First-principles data

Formula; Space group; Case; Theory; Remark; Substitution energy E_sub [eV]
Nb4GaC2P; P-6m2, hexagonal; lithium atom occupying a gallium lattice site (LiGa), 1 in every 4 substituted; DFT (r2SCAN); -; 1.28
La6As3TeSe2; P-1, triclinic; chlorine atom occupying a selenium lattice site (ClSe), 1 in every 6 substituted; DFT (r2SCAN); -; 0.65
Hf2Au2In; P42/mnm, tetragonal; thallium atom occupying an indium lattice site (TlIn), 1 in every 8 substituted; DFT (PBEsol); -; 0.61
Rb2LiAsO4; Cmc21, orthorhombic; fluorine atom occupying an oxygen lattice site (FO) (site 3 of 3), 1 in every 24 substituted; TM; doubtful: it includes the strain energy of another functional's geometry; 0.10
Nb3B4; C2/m, monoclinic; indium atom occupying a niobium lattice site (InNb) (7-fold site), 1 in every 15 substituted; r2SCAN+SOC; doubtful: it includes the strain energy of another functional's geometry; 3.98
Mg3Pt12Ag; P4/mmm, tetragonal; indium atom occupying a magnesium lattice site (InMg) (site 1 of 2), 1 in every 6 substituted; hybrid DFT (HSE06); -; 0.72
wolframite-type MgWO4; P2/c, monoclinic; iridium atom occupying a tungsten lattice site (IrW), 1 in every 8 substituted; DFT (PBEsol); -; 7.18
Pb4S2SeTe; P-1, triclinic; iodine atom occupying a tellurium lattice site (ITe), 1 in every 4 substituted; DFT (r2SCAN); -; 0.19
AlB2-type TiB2; P6/mmm, hexagonal; iridium atom occupying a titanium lattice site (IrTi), 1 in every 8 substituted; DFT (PBEsol); -; 4.72
Mg3Cd2Zn3O8; Pm, monoclinic; aluminum atom occupying a zinc lattice site (AlZn) (site 3 of 3), 1 in every 6 substituted; hybrid DFT (HSE06); doubtful: it includes the strain energy of another functional's geometry; -3.07
Zn2SiO4-V; -; manganese atom occupying a silicon lattice site (MnSi), 1 in every 4 substituted; hybrid DFT (HSE06); doubtful: it includes the strain energy of another functional's geometry; 5.03
FrNa2SbS4; I-42m; Si substituting for Sb, 1 in 4; r2SCAN+rVV10; -; -0.61
rock-salt InAs; Fm-3m; Ge substituting for As, 1 in 16; r2SCAN+D3(BJ)+SOC; -; 0.83
Ti3AlC; R-3m; Sn substituting for Al, 1 in 7; DFT (LDA); doubtful: it includes the strain energy of another functional's geometry; -0.18
Zr2Sn2S3Se5; P3m1, trigonal; arsenic atom occupying a selenium lattice site (AsSe) (site 2 of 5), 1 in every 20 substituted; r2SCAN+rVV10; -; 2.21
MgScTiS4; Imma, orthorhombic; tin atom occupying a titanium lattice site (SnTi), 1 in every 4 substituted; PET-OMat-S (machine-learned potential); -; 2.27